First-principles data

formula & symmetry & system & method & remark & result \\
\hline
proustite Ag$_3$AsS$_3$ & - & p-type transport & r2SCAN with spin–orbit coupling & - & highest power factor normalised by the relaxation time at 300 K 3.4 ×10¹⁰ W/(m K² s); highest power factor normalised by the relaxation time at 600 K 9.2 ×10¹⁰ W/(m K² s); highest power factor normalised by the relaxation time at 900 K 17 ×10¹⁰ W/(m K² s) \\
chalcopyrite SnZnAs$_2$ & I$\bar{4}$2d & - & HSE06 with spin–orbit coupling & - & intrinsic a-axis conductivity normalised by the relaxation time τ at 600 K 0.0031 ×10¹⁸ per Ω m s; intrinsic a-axis conductivity normalised by the relaxation time τ at 900 K 0.055 ×10¹⁸ per Ω m s; c-axis electrical conductivity per relaxation time σ/τ of the undoped material at 600 K 0.0029 ×10¹⁸ per Ω m s; c-axis electrical conductivity per relaxation time σ/τ of the undoped material at 900 K 0.052 ×10¹⁸ per Ω m s \\
Pr2Cu2O5 & Pbam & - & DFT-r2SCAN & - & frequency of the highest phonon mode 692 cm^-1; highest longitudinal-optic mode frequency at the Brillouin zone centre 692 cm^-1; ⟨ω$_{ph}$⟩ 287 cm^-1; first-moment Debye temperature 551 K; largest phonon band gap 9 cm^-1; zero-point energy 53.5 meV/atom \\
MgScGaO4 & Imma & at 300 K & DFT-r2SCAN & - & lattice thermal conductivity 29 W/mK; phonon thermal conductivity of the isotopically pure crystal 29 W/mK; κ$_L$ at 100 nm grain size 12 W/mK; lattice component of thermal diffusivity 10 mm²/s; C$_V$ 2.83 MJ/(m³ K); heat-capacity-weighted mean anharmonic linewidth relative to frequency (%) 1.0 \\
KPuO$_5$C & P6$_3$/mmc & - & DFT-r2SCAN & - & magnetization M 0.0 μB per atom \\
hexagonal GaTe & - & temp. 600 K & r2SCAN+rVV10 & - & size of cubic forces relative to harmonic forces in per cent for classical thermal motion 25; percent 4-phonon contribution to τ⁻¹ of heat-carrying phonons 23; percentage contribution of tunneling to thermal conductivity 1 \\
rhombohedral YOCl & - & - & r2SCAN and r2SCAN+rVV10 & - & optical dielectric constant 3.38; ionic dielectric constant 4.16; refraction index 1.84; optical anisotropy Δn 0.102; below-gap reflectance 0.087; optical polarizability 6.08 Å³ per formula unit \\
Mg3CdO4 & Pmn21 & holes & r2SCAN with spin–orbit coupling & - & thermoelectric power at 600 K and a carrier density of 1e+18 cm⁻³ 816 μV K⁻¹; thermoelectric power at 600 K and a carrier density of 1e+19 cm⁻³ 618 μV K⁻¹; thermoelectric power at 600 K and a carrier density of 1e+20 cm⁻³ 420 μV K⁻¹; thermoelectric power at 600 K and a carrier density of 1e+21 cm⁻³ 225 μV K⁻¹ \\
Ta$_2$Bi$_2$SrO$_9$ & Cmc2$_1$ & - & r2SCAN+rVV10 and r2SCAN & - & wavenumber of the most intense infrared band 605 cm^-1; intensity of the strongest infrared line 2908 km/mol; total infrared intensity 21927 km/mol; highest polar longitudinal optical phonon frequency 950 cm^-1 \\
TlVO2(SO4)·3H2O & P21 & - & DFT-r2SCAN & signs depend on the cell's orientation & ionic contribution to the electro-optic coefficient r$_{22}$ -5.40 pm/V; ionic contribution to the electro-optic coefficient r$_{61}$ -4.37 pm/V; ionic contribution to the electro-optic coefficient r$_{32}$ 4.30 pm/V; ionic contribution to the electro-optic coefficient r$_{12}$ -1.68 pm/V; ionic contribution to the electro-optic coefficient r$_{43}$ 3.28 pm/V; ionic contribution to the electro-optic coefficient r$_{41}$ 1.38 pm/V \\
CdNa$_2$Ge$_2$S$_6$ & Cc & - & DFT-r2SCAN & - & largest component of the Pockels tensor 1.94 pm/V; largest EO figure of merit n³r 17.0 pm/V; largest n³r divided by the dielectric constant along the field 2.25 pm/V \\
Al$_5$Y$_3$O$_{12}$ garnet & - & p-type transport & DFT-HSE06 & - & highest power factor normalised by the relaxation time at 300 K 9.8 ×10¹⁰ W/(m K² s); highest power factor normalised by the relaxation time at 600 K 13 ×10¹⁰ W/(m K² s); highest power factor normalised by the relaxation time at 900 K 13 ×10¹⁰ W/(m K² s) \\
MoN$_2$F$_4$ & P$\bar{1}$ & - & r2SCAN+U+rVV10 & - & computed minimum direct band gap 1.93 eV \\
CaScO$_4$B & Pnma & - & DFT-r2SCAN & - & formation energy from the elements -3.4 eV atom⁻¹ \\
AgLa$_5$Se$_8$ & I$\bar{4}$ & p-type transport & r2SCAN with spin–orbit coupling & - & thermoelectric power at 600 K and a carrier density of 1e+18 cm⁻³ 682 μV K⁻¹; thermoelectric power at 600 K and a carrier density of 1e+19 cm⁻³ 484 μV K⁻¹; thermoelectric power at 600 K and a carrier density of 1e+20 cm⁻³ 286 μV K⁻¹; thermoelectric power at 600 K and a carrier density of 1e+21 cm⁻³ 92 μV K⁻¹ \\
PbCl2-type BaF$_2$ & - & electron transport & r2SCAN with spin–orbit coupling & - & highest power factor normalised by the relaxation time at 300 K 4.2 ×10¹⁰ W/(m K² s); highest power factor normalised by the relaxation time at 600 K 14 ×10¹⁰ W/(m K² s); highest power factor normalised by the relaxation time at 900 K 27 ×10¹⁰ W/(m K² s) \\
InCuLa & P$\bar{6}$2m & - & DFT-r2SCAN & - & frequency of the highest phonon mode 175 cm^-1; ⟨ω$_{ph}$⟩ 103 cm^-1; first-moment Debye temperature 197 K; largest phonon band gap 17 cm^-1; zero-point energy 19.1 meV/atom; isochoric specific heat capacity (298 K) 0.231 J g⁻¹ K⁻¹ \\
Y$_6$Ge$_3$S$_{14}$ & P3 & electron transport & HSE06 with spin–orbit coupling & - & thermoelectric power at 600 K and a carrier density of 1e+18 cm⁻³ -662 μV K⁻¹; thermoelectric power at 600 K and a carrier density of 1e+19 cm⁻³ -464 μV K⁻¹; thermoelectric power at 600 K and a carrier density of 1e+20 cm⁻³ -269 μV K⁻¹; thermoelectric power at 600 K and a carrier density of 1e+21 cm⁻³ -97 μV K⁻¹ \\
SrH$_2$ & P6$_3$/mmc & p-type transport & r2SCAN with spin–orbit coupling & - & highest power factor normalised by the relaxation time at 300 K 4.9 ×10¹⁰ W/(m K² s); highest power factor normalised by the relaxation time at 600 K 12 ×10¹⁰ W/(m K² s); highest power factor normalised by the relaxation time at 900 K 20 ×10¹⁰ W/(m K² s) \\
LaSbTe & P4/nmm & - & r2SCAN+rVV10 & has imaginary modes & most negative vibrational frequency of the lattice -68 cm^-1 \\
Ni$_3$Rb$_2$S$_4$ & Fmmm & - & DFT-r2SCAN & - & Fröhlich polaron constant α of conduction electrons 1.94; stabilisation energy of the electron polaron 26 meV; effective mass of the electron polaron 1.7 m0; hole Fröhlich coupling constant 3.13; E$_b$ (hole polaron) 42 meV; polaronic hole mass 4.7 m0 \\
SnCaBa$_2$S$_4$ & P2/m & - & r2SCAN+rVV10 & has imaginary modes; without LO-TO splitting & ω$_{max}$(Γ) 241 cm^-1 \\
AlCu$_2$BSe$_4$ & I$\bar{4}$ & - & DFT-r2SCAN & - & root-mean-square displacement of Cu along one axis at 0 K 0.051 Å; root-mean-square displacement of Al along one axis at 0 K 0.051 Å; root-mean-square displacement of B along one axis at 0 K 0.060 Å; root-mean-square displacement of Se along one axis at 0 K 0.040 Å \\
LiB$_{13}$C$_2$ & Imma & electron transport & r2SCAN with spin–orbit coupling & - & thermoelectric power at 900 K and a carrier density of 1e+18 cm⁻³ -728 μV K⁻¹; thermoelectric power at 900 K and a carrier density of 1e+19 cm⁻³ -530 μV K⁻¹; thermoelectric power at 900 K and a carrier density of 1e+20 cm⁻³ -334 μV K⁻¹; thermoelectric power at 900 K and a carrier density of 1e+21 cm⁻³ -158 μV K⁻¹ \\
Bi$_2$Pb$_2$Te$_5$ & P$\bar{3}$m1 & temp. 300 K & r2SCAN+rVV10 & - & phonon frequency below which 50% of the heat is carried 31 cm^-1; phonon frequency below which 90% of the heat is carried 53 cm^-1 \\
CaHf(AsO4)2 & I-4m2 & at 300 K & DFT-r2SCAN & - & lattice contribution to the thermal conductivity along a within one grain of size 100 nm 4.6 W/mK; lattice thermal conductivity along the b axis within a single 100 nm grain 4.6 W/mK; κ$_L$ ∥ c (within one 100 nm grain) 5.8 W/mK \\
Ti$_4$Sc$_2$O$_9$ & Cc & - & r2SCAN+U and HSE06 & signs depend on the cell's orientation & d$_{31}$ -1.6 pC/N; d$_{32}$ 0.7 pC/N; d$_{33}$ 1.2 pC/N; d$_{35}$ 0.7 pC/N \\
Rb$_2$TeO$_3$ & C2/m & - & DFT-r2SCAN & has imaginary modes & most negative vibrational frequency of the lattice -57 cm^-1; frequency of the highest phonon mode 779 cm^-1; highest longitudinal-optic mode frequency at the Brillouin zone centre 779 cm^-1 \\
Hg$_2$GeSe$_4$ & I$\bar{4}$ & - & r2SCAN+rVV10 & without LO-TO splitting & ω$_{max}$(Γ) 279 cm^-1 \\
NbTlOBr$_4$ & C2 & electron transport & r2SCAN with spin–orbit coupling & The undoped crystal's own electrons and holes change the coefficient by 10 μV/K or more up to 10¹⁸ per cm³ at 900 K, and the second set's often at heavier doping and lower temperature too. Those values hang on the gap, and on giving electrons and holes the same relaxation time. r2SCAN usually makes a gap too narrow. HSE06 gives these bands a gap of 1.71 eV & thermoelectric power at 600 K and a carrier density of 1e+18 cm⁻³ -645 μV K⁻¹; thermoelectric power at 600 K and a carrier density of 1e+19 cm⁻³ -446 μV K⁻¹; thermoelectric power at 600 K and a carrier density of 1e+20 cm⁻³ -248 μV K⁻¹; thermoelectric power at 600 K and a carrier density of 1e+21 cm⁻³ -66 μV K⁻¹ \\
FeMgRb$_2$H$_6$ & P$\bar{3}$m1 & - & DFT-r2SCAN & - & root-mean-square displacement of Rb along one axis at 298 K 0.149 Å; root-mean-square displacement of Mg along one axis at 298 K 0.116 Å; root-mean-square displacement of Fe along one axis at 298 K 0.107 Å; root-mean-square displacement of H along one axis at 298 K 0.175 Å \\
PbPdO2 & Imma & holes & r2SCAN with spin–orbit coupling & The undoped crystal's own electrons and holes change the coefficient by 10 μV/K or more up to 10¹⁹ per cm³ at 300 K, up to 10²⁰ at 600 K and up to 10²⁰ at 900 K, and the second set's often at heavier doping and lower temperature too. Those values hang on the overlap, and on giving electrons and holes the same relaxation time. r2SCAN can close a real gap. HSE06 gives these bands a gap of 0.94 eV & thermoelectric power at 600 K and a carrier density of 1e+18 cm⁻³ 23 μV K⁻¹; thermoelectric power at 600 K and a carrier density of 1e+19 cm⁻³ 40 μV K⁻¹; thermoelectric power at 600 K and a carrier density of 1e+20 cm⁻³ 98 μV K⁻¹ \\